Computed values

Q: What does r²SCAN give for InAl$_{2}$SbAs$_{2}$ (I-4m2)?
A: The direction-averaged hole mass m$_{h}$ (harmonic mean) is 0.178 m₀.

Task: estimate the mBJ result for Li2O (Fm-3m) (+2% biaxial strain in the (001) plane, other dimensions held).
Answer: direction-averaged hole mass m$_{h}$ (harmonic mean) 1.691 m₀